DFT results

Q: What does B2GP-PLYP-D3(BJ)//ωB97X-D3(BJ) give for dissociative electron attachment to gas-phase CHF₂CF₂CH₂F giving CHF₂CF₂CH₂⁻ (a weakly bound complex of fragments) + F (parent molecule: 1,1,2,2,3-pentafluoropropane) (remark: not checked against measurements)?
A: The thermodynamic threshold (T = 0 K) is 2.46 eV.

Q: What does ωB97M-V//ωB97X-D3(BJ) give for the gas-phase dissociative ionization e⁻ + In(iPr)2 → In(iPr) + iPr⁺ + 2 e⁻ (remark: not checked against measurements)?
A: The thermodynamic threshold (T = 0 K) is 8.01 eV.

Task: estimate the r2SCAN-D4//ωB97X-D3(BJ) result for the gas-phase dissociative ionization e⁻ + SiCl2(OtBu) → SiCl2 + OtBu⁺ (rearranged) + 2 e⁻ (remark: not checked against measurements).
Answer: thermodynamic threshold (T = 0 K) 9.15 eV

Task: estimate the ωB97M-V//ωB97X-D3(BJ) result for the gas-phase dissociative electron attachment e⁻ + Mg(vinyl)Cl → MgCl + C2H3⁻ (remark: not checked against measurements).
Answer: thermodynamic threshold (T = 0 K) 2.42 eV

Task: estimate the PBE0-D3(BJ)//ωB97X-D3(BJ) result for dissociative electron attachment to gas-phase FeF(CO)₄ yielding Fe(CO)₄⁻ + F (remark: not checked against measurements).
Answer: thermodynamic threshold (T = 0 K) 1.47 eV

Task: estimate the r2SCAN-D4//ωB97X-D3(BJ) result for the gas-phase ion-pair formation e⁻ + BMe(NEtMe) → B(NEtMe)⁺ + CH3⁻ + e⁻ (remark: not checked against measurements).
Answer: thermodynamic threshold (T = 0 K) 10.84 eV

Q: What does CCSD(T)//ωB97X-D3(BJ) give for dissociative electron attachment to gas-phase MnO₃Cl yielding MnO₃⁻ + Cl (remark: not checked against measurements; some of this molecule's thresholds have a large triples correction)?
A: The thermodynamic threshold (T = 0 K) is -0.79 eV.

Q: What does B2GP-PLYP-D3(BJ)//ωB97X-D3(BJ) give for the gas-phase dissociative ionization e⁻ + AlF3(OMe2) → AlF2(OMe2)⁺ + F + 2 e⁻ (remark: not checked against measurements)?
A: The thermodynamic threshold (T = 0 K) is 13.06 eV.

Task: estimate the r2SCAN-D4//ωB97X-D3(BJ) result for the gas-phase dissociative electron attachment e⁻ + SnH3Me → SnH3 + CH3⁻ (remark: not checked against measurements).
Answer: thermodynamic threshold (T = 0 K) 2.79 eV

Task: estimate the r2SCAN-D4//ωB97X-D3(BJ) result for the gas-phase electron-impact dissociative ionization CF₃OCF₃ + e⁻ → F⁺ + CF₃OCF₂ + 2e⁻ (parent molecule: bis(trifluoromethyl) ether).
Answer: thermodynamic threshold (T = 0 K) 22.77 eV

Task: estimate the PBE0-D3(BJ)//ωB97X-D3(BJ) result for the gas-phase dissociative ionization e⁻ + FeCp(CO) → FeCp + CO⁺ + 2 e⁻ (remark: not checked against measurements; a ground state's spin is unsure).
Answer: thermodynamic threshold (T = 0 K) 15.79 eV

Q: What does B2GP-PLYP-D3(BJ)//ωB97X-D3(BJ) give for the ZnH⁺ + OH + 2e⁻ channel in electron ionization of gas-phase ZnH(OH) (remark: not checked against measurements)?
A: The thermodynamic threshold (T = 0 K) is 12.22 eV.

Task: estimate the ωB97M-V//ωB97X-D3(BJ) result for the gas-phase dissociative ionization e⁻ + SiH2(OtBu) → SiH2⁺ + OtBu + 2 e⁻ (remark: not checked against measurements).
Answer: thermodynamic threshold (T = 0 K) 12.68 eV

Task: estimate the ωB97M-V//ωB97X-D3(BJ) result for the dissociative (e,2e) ionization of gas-phase C₂F₅COF to FCO⁺ and neutral C₂F₅ (parent molecule: pentafluoropropionyl fluoride).
Answer: thermodynamic threshold (T = 0 K) 13.05 eV

Task: estimate the PBE0-D3(BJ)//ωB97X-D3(BJ) result for the gas-phase dissociative ionization e⁻ + GaPhCl2 → GaCl2 + Ph⁺ + 2 e⁻ (remark: not checked against measurements).
Answer: thermodynamic threshold (T = 0 K) 11.80 eV

Task: estimate the B2GP-PLYP-D3(BJ)//ωB97X-D3(BJ) result for the gas-phase electron–TaOCl collision process yielding the TaCl⁺ fragment ion, a neutral O atom and 2 free electrons (remark: not checked against measurements; a ground state's spin is unsure; lacks the spin-orbit correction).
Answer: thermodynamic threshold (T = 0 K) 15.48 eV

Q: What does B2GP-PLYP-D3(BJ)//ωB97X-D3(BJ) give for Mn⁺ production in the gas phase through e⁻ + MnO → Mn⁺ + O + 2e⁻ (remark: not checked against measurements)?
A: The thermodynamic threshold (T = 0 K) is 10.58 eV.

Q: What does r2SCAN-D4//ωB97X-D3(BJ) give for the gas-phase dissociative electron attachment e⁻ + Si(nPr)F3 → SiF3 + nPr⁻ (remark: not checked against measurements)?
A: The thermodynamic threshold (T = 0 K) is 4.07 eV.

Q: What does B2GP-PLYP-D3(BJ)//ωB97X-D3(BJ) give for the gas-phase dissociative ionization e⁻ + SiHCl2Br → SiHCl2 + Br⁺ + 2 e⁻ (remark: not checked against measurements)?
A: The thermodynamic threshold (T = 0 K) is 15.59 eV.

Task: estimate the ωB97M-V//ωB97X-D3(BJ) result for the gas-phase dissociative ionization e⁻ + PtCl2(CO) → PtCl(CO) + Cl⁺ + 2 e⁻ (remark: not checked against measurements).
Answer: thermodynamic threshold (T = 0 K) 15.38 eV

Q: What does PBE0-D3(BJ)//ωB97X-D3(BJ) give for the gas-phase dissociative electron attachment e⁻ + PMe2(OtBu) → PMe(OtBu)⁻ + CH3 (remark: not checked against measurements)?
A: The thermodynamic threshold (T = 0 K) is 2.54 eV.

Q: What does ωB97M-V//ωB97X-D3(BJ) give for the gas-phase dissociative electron attachment e⁻ + GaMe(hfac) → Ga(hfac) + CH3⁻ (hfac: hexafluoroacetylacetonato) (remark: not checked against measurements)?
A: The thermodynamic threshold (T = 0 K) is 1.28 eV.

Task: estimate the PBE0-D3(BJ)//ωB97X-D3(BJ) result for the gas-phase dissociative ionization e⁻ + PGMEA → CH3OCH2CH(CH3)OCO⁺ (as loosely held pieces) + CH3 + 2 e⁻ (parent molecule: 1-methoxy-2-propyl acetate).
Answer: thermodynamic threshold (T = 0 K) 9.89 eV

Task: estimate the PBE0-D3(BJ)//ωB97X-D3(BJ) result for the gas-phase dissociative ionization e⁻ + ZrCp2Me → ZrCpMe + Cp⁺ + 2 e⁻ (remark: not checked against measurements).
Answer: thermodynamic threshold (T = 0 K) 12.83 eV